Calculated properties

LaMg2Cu9 (P6_3/mmc), r²SCAN geometry
functional: r2SCAN + SOC + Boltzmann transport with a constant mean free path
remark: the same calculation in r2SCAN missed its lab check
apparent carrier conc. n_Hall at 295 K (from magnitude of avg. RH): 4.31 ×10²² cm⁻³
ratio of Hall mobility to mean free path (in nm) at 295 K: 0.849 cm2/V·s